First-principles data

Formula; System; Theory; Remark; Result
aqueous [Si(C6H4O2)3]²⁻; "octahedral, singlet, ligand bound by 6 phenolic O; ligand, in any protonation state: catecholate"; ωB97M-V/SMD//B3LYP-D4 with no outer waters; -; "ε_HOMO -7.431 eV; lowest unoccupied molecular orbital (LUMO) energy (state may be diffuse) 1.044 eV; Gibbs energy of solvation in a continuum solvent -678.0 kJ mol⁻¹; dipole moment in the center-of-mass frame 0.09 D"
aqueous C3H6NO2S⁻; "singlet, protonated at thiol S; ligand, in any protonation state: L-cysteinate"; ωB97M-V/SMD//B3LYP-D4 with no outer waters; -; "ε_HOMO -8.925 eV; lowest unoccupied molecular orbital (LUMO) energy (state may be diffuse) 0.989 eV; Gibbs energy of solvation in a continuum solvent -290.7 kJ mol⁻¹; dipole moment in the center-of-mass frame 11.47 D"
[NiF4(H2O)2]2− in water; distorted octahedral, triplet; ωB97M-V/SMD//B3LYP-D4 with no outer waters; a species may have a lower form; "ε_HOMO -9.800 eV; lowest unoccupied molecular orbital (LUMO) energy (state may be diffuse) 0.978 eV; Gibbs energy of solvation in a continuum solvent -923.2 kJ mol⁻¹; dipole moment in the center-of-mass frame 6.72 D"
[Fe(NH3)(OH)(H2O)4]2+ in water; geometry: octahedral, multiplicity: 6; ωB97M-V/SMD//B3LYP-D4 with no outer waters; -; "ε_HOMO -10.940 eV; lowest unoccupied molecular orbital (LUMO) energy (state may be diffuse) -1.362 eV; Gibbs energy of solvation in a continuum solvent -945.9 kJ mol⁻¹; dipole moment in the center-of-mass frame 10.01 D"
[RuF3(OH)3]2− in water; triplet state, octahedral geometry; ωB97M-V/SMD//B3LYP-D4 with no outer waters; -; "ε_HOMO -8.683 eV; lowest unoccupied molecular orbital (LUMO) energy (state may be diffuse) -0.208 eV; Gibbs energy of solvation in a continuum solvent -902.9 kJ mol⁻¹; dipole moment in the center-of-mass frame 4.76 D"
[Ni(C3H5NO2S)(H2O)3] dissolved in water; "octahedral, triplet, ligand bound by 1 amine N, 1 carboxyl O and 1 thiol S; ligand, in any protonation state: L-cysteinate"; ωB97M-V/SMD//B3LYP-D4 with no outer waters; -; "ε_HOMO -7.719 eV; lowest unoccupied molecular orbital (LUMO) energy (state may be diffuse) 0.611 eV; Gibbs energy of solvation in a continuum solvent -193.8 kJ mol⁻¹; electric dipole moment 16.55 D"
[Ru(C2H4N4)(OH)(H2O)4]2+ in water; "octahedral, doublet, ligand bound by 1 ring N, protonated at ring N; ligand, in any protonation state: 3-amino-1,2,4-triazole"; ωB97M-V/SMD//B3LYP-D4 with no outer waters; -; "ε_HOMO -9.028 eV; lowest unoccupied molecular orbital (LUMO) energy (state may be diffuse) -0.784 eV; Gibbs energy of solvation in a continuum solvent -881.8 kJ mol⁻¹; dipole moment in the center-of-mass frame 11.84 D"
[Cu(C2O4)2(H2O)]2− in water; "square pyramidal, doublet, ligand bound by 4 carboxyl O; ligand, in any protonation state: oxalate"; ωB97M-V/SMD//B3LYP-D4 with no outer waters; -; "ε_HOMO -9.414 eV; lowest unoccupied molecular orbital (LUMO) energy (state may be diffuse) -0.008 eV; Gibbs energy of solvation in a continuum solvent -759.5 kJ mol⁻¹; dipole moment in the center-of-mass frame 5.97 D"
[CrF2(OH)2(H2O)2]⁻(aq); oct., spin mult. 4; ωB97M-V/SMD//B3LYP-D4 with no outer waters; -; "ε_HOMO -9.042 eV; lowest unoccupied molecular orbital (LUMO) energy (state may be diffuse) 0.734 eV; Gibbs energy of solvation in a continuum solvent -383.1 kJ mol⁻¹; dipole moment in the center-of-mass frame 8.53 D"
[TiOCl3(OH)]2− in water; distorted square pyramidal, S = 0; ωB97M-V/SMD//B3LYP-D4 with no outer waters; -; "ε_HOMO -9.243 eV; lowest unoccupied molecular orbital (LUMO) energy (state may be diffuse) 0.732 eV; Gibbs energy of solvation in a continuum solvent -761.5 kJ mol⁻¹; dipole moment in the center-of-mass frame 2.46 D"
[ZrF7]³⁻(aq); capped octahedral, singlet; ωB97M-V/SMD//B3LYP-D4 with no outer waters; -; "ε_HOMO -10.691 eV; lowest unoccupied molecular orbital (LUMO) energy (state may be diffuse) 1.088 eV; Gibbs energy of solvation in a continuum solvent -1822.2 kJ mol⁻¹; dipole moment in the center-of-mass frame 1.06 D"
[VO(OH)2(H2O)2] dissolved in water; trigonal bipyramidal, doublet; ωB97M-V/SMD//B3LYP-D4 with no outer waters; -; "ε_HOMO -9.531 eV; lowest unoccupied molecular orbital (LUMO) energy (state may be diffuse) 0.626 eV; Gibbs energy of solvation in a continuum solvent -160.7 kJ mol⁻¹; electric dipole moment 6.30 D"
[NbCl5(H2O)] dissolved in water; octahedral, S = 0; ωB97M-V/SMD//B3LYP-D4 with no outer waters; -; "ε_HOMO -10.786 eV; lowest unoccupied molecular orbital (LUMO) energy (state may be diffuse) -2.243 eV; Gibbs energy of solvation in a continuum solvent -51.0 kJ mol⁻¹; electric dipole moment 6.61 D"
solute C3H4N2 in liquid H2O; "singlet, protonated at ring N; ligand, in any protonation state: imidazole"; ωB97M-V/SMD//B3LYP-D4 with no outer waters; -; "ε_HOMO -8.855 eV; lowest unoccupied molecular orbital (LUMO) energy (state may be diffuse) 1.302 eV; Gibbs energy of solvation in a continuum solvent -39.2 kJ mol⁻¹; electric dipole moment 5.42 D"
[NbO(C2H4NO2)(OH)2(H2O)] dissolved in water; "distorted octahedral, singlet, ligand bound by 1 amine N and 1 carboxyl O; ligand, in any protonation state: glycinate"; ωB97M-V/SMD//B3LYP-D4 with no outer waters; -; "ε_HOMO -10.399 eV; lowest unoccupied molecular orbital (LUMO) energy (state may be diffuse) 0.698 eV; Gibbs energy of solvation in a continuum solvent -145.6 kJ mol⁻¹; electric dipole moment 9.71 D"
[La(NH3)(OH)(H2O)7]2+ in water; tricapped trigonal prismatic, singlet; ωB97M-V/SMD//B3LYP-D4 with no outer waters; -; "ε_HOMO -10.373 eV; lowest unoccupied molecular orbital (LUMO) energy (state may be diffuse) 0.282 eV; Gibbs energy of solvation in a continuum solvent -919.8 kJ mol⁻¹; dipole moment in the center-of-mass frame 8.13 D"
aqueous Cl⁻; singlet; ωB97M-V/SMD//B3LYP-D4 with no outer waters; -; "ε_HOMO -8.900 eV; lowest unoccupied molecular orbital (LUMO) energy (state may be diffuse) 2.170 eV; Gibbs energy of solvation in a continuum solvent -269.7 kJ mol⁻¹"
aqueous [MoO2(C2H4NO2)(OH)(H2O)]; "distorted octahedral, singlet, ligand bound by 1 O on N and 1 carbonyl O, protonated at amide N; ligand, in any protonation state: acetohydroxamate"; ωB97M-V/SMD//B3LYP-D4 with no outer waters; -; "ε_HOMO -9.483 eV; lowest unoccupied molecular orbital (LUMO) energy (state may be diffuse) 0.066 eV; Gibbs energy of solvation in a continuum solvent -127.9 kJ mol⁻¹; electric dipole moment 14.25 D"
aqueous C6H5NO2; "singlet, protonated at ring N; ligand, in any protonation state: picolinate"; ωB97M-V/SMD//B3LYP-D4 with no outer waters; -; "ε_HOMO -10.221 eV; lowest unoccupied molecular orbital (LUMO) energy (state may be diffuse) -0.222 eV; Gibbs energy of solvation in a continuum solvent -129.1 kJ mol⁻¹; electric dipole moment 16.20 D"
[Fe(C3H3NS)(H2O)5]³⁺(aq); "octahedral, sextet, ligand bound by 1 ring N; ligand, in any protonation state: thiazole"; ωB97M-V/SMD//B3LYP-D4 with no outer waters; -; "ε_HOMO -10.196 eV; lowest unoccupied molecular orbital (LUMO) energy (state may be diffuse) -2.670 eV; Gibbs energy of solvation in a continuum solvent -1782.2 kJ mol⁻¹; dipole moment in the center-of-mass frame 17.37 D"
Ru(C2H4NO2)2(H2O)2⁺ (aq); "octahedral, doublet, ligand bound by 2 amine N and 2 carboxyl O; ligand, in any protonation state: glycinate"; ωB97M-V/SMD//B3LYP-D4 with no outer waters; -; "ε_HOMO -9.604 eV; lowest unoccupied molecular orbital (LUMO) energy (state may be diffuse) -0.905 eV; Gibbs energy of solvation in a continuum solvent -483.5 kJ mol⁻¹; dipole moment in the center-of-mass frame 24.28 D"
Pd(OH)3(H2O)3⁺ (aq); octahedral, S = 0; ωB97M-V/SMD//B3LYP-D4 with no outer waters; -; "ε_HOMO -11.130 eV; lowest unoccupied molecular orbital (LUMO) energy (state may be diffuse) -1.336 eV; Gibbs energy of solvation in a continuum solvent -342.1 kJ mol⁻¹; dipole moment in the center-of-mass frame 5.51 D"
aqueous [Bi(NH3)(H2O)7]³⁺; dodecahedral, singlet; ωB97M-V/SMD//B3LYP-D4 with no outer waters; -; "ε_HOMO -10.821 eV; lowest unoccupied molecular orbital (LUMO) energy (state may be diffuse) 0.370 eV; Gibbs energy of solvation in a continuum solvent -1805.2 kJ mol⁻¹; dipole moment in the center-of-mass frame 2.85 D"
[Cu(C2H5O7P2)(OH)(H2O)2]2− in water; "square pyramidal, doublet, ligand bound by 2 phosphoryl O, protonated at alcohol O and phosphoryl O; ligand, in any protonation state: 1-hydroxyethane-1,1-diphosphonate"; ωB97M-V/SMD//B3LYP-D4 with no outer waters; -; "ε_HOMO -9.344 eV; lowest unoccupied molecular orbital (LUMO) energy (state may be diffuse) 0.136 eV; Gibbs energy of solvation in a continuum solvent -831.0 kJ mol⁻¹; dipole moment in the center-of-mass frame 9.08 D"
[Cu(SO3)(H2O)3] dissolved in water; "square pyramidal, doublet, ligand bound by 2 O; ligand, in any protonation state: sulfite"; ωB97M-V/SMD//B3LYP-D4 with no outer waters; -; "ε_HOMO -9.067 eV; lowest unoccupied molecular orbital (LUMO) energy (state may be diffuse) -0.619 eV; Gibbs energy of solvation in a continuum solvent -233.8 kJ mol⁻¹; electric dipole moment 19.38 D"
[BaCl(OH)(H2O)7] dissolved in water; distorted tricapped trigonal prismatic, singlet; ωB97M-V/SMD//B3LYP-D4 with no outer waters; -; "ε_HOMO -9.785 eV; lowest unoccupied molecular orbital (LUMO) energy (state may be diffuse) 0.340 eV; Gibbs energy of solvation in a continuum solvent -167.7 kJ mol⁻¹; electric dipole moment 14.73 D"
[Cd(HO2)2(H2O)4] dissolved in water; "octahedral, singlet, ligand bound by 2 O, protonated at O ×2; ligand, in any protonation state: peroxide"; ωB97M-V/SMD//B3LYP-D4 with no outer waters; -; "ε_HOMO -9.086 eV; lowest unoccupied molecular orbital (LUMO) energy (state may be diffuse) 0.599 eV; Gibbs energy of solvation in a continuum solvent -158.3 kJ mol⁻¹; electric dipole moment 5.78 D"
aqueous [MoF2(OH)3(H2O)]⁻; distorted octahedral, triplet; ωB97M-V/SMD//B3LYP-D4 with no outer waters; -; "ε_HOMO -7.825 eV; lowest unoccupied molecular orbital (LUMO) energy (state may be diffuse) 0.728 eV; Gibbs energy of solvation in a continuum solvent -318.3 kJ mol⁻¹; dipole moment in the center-of-mass frame 6.40 D"
aqueous [Zn(C10H12N2O8)]²⁻; "distorted octahedral, singlet, ligand bound by 2 amine N and 4 carboxyl O; ligand, in any protonation state: ethylenediaminetetraacetate"; ωB97M-V/SMD//B3LYP-D4 with no outer waters; -; "ε_HOMO -8.914 eV; lowest unoccupied molecular orbital (LUMO) energy (state may be diffuse) 0.863 eV; Gibbs energy of solvation in a continuum solvent -767.0 kJ mol⁻¹; dipole moment in the center-of-mass frame 18.84 D"
[Sb(C2H6O7P2)(OH)(H2O)] dissolved in water; "seesaw, singlet, ligand bound by 2 phosphoryl O, protonated at alcohol O and phosphoryl O ×2; ligand, in any protonation state: 1-hydroxyethane-1,1-diphosphonate"; ωB97M-V/SMD//B3LYP-D4 with no outer waters; -; "ε_HOMO -9.852 eV; lowest unoccupied molecular orbital (LUMO) energy (state may be diffuse) 0.525 eV; Gibbs energy of solvation in a continuum solvent -266.8 kJ mol⁻¹; electric dipole moment 24.74 D"
[HfCl5(H2O)]⁻(aq); octahedral, S = 0; ωB97M-V/SMD//B3LYP-D4 with no outer waters; -; "ε_HOMO -9.930 eV; lowest unoccupied molecular orbital (LUMO) energy (state may be diffuse) 0.548 eV; Gibbs energy of solvation in a continuum solvent -228.6 kJ mol⁻¹; dipole moment in the center-of-mass frame 8.24 D"
aqueous [Ce(HO2)2(H2O)5]²⁺; "distorted tricapped trigonal prismatic, singlet, ligand bound by 2 O and 2 OH, protonated at coordinated O ×2; ligand, in any protonation state: peroxide"; ωB97M-V/SMD//B3LYP-D4 with no outer waters; -; "ε_HOMO -10.658 eV; lowest unoccupied molecular orbital (LUMO) energy (state may be diffuse) -1.607 eV; Gibbs energy of solvation in a continuum solvent -1018.0 kJ mol⁻¹; dipole moment in the center-of-mass frame 16.43 D"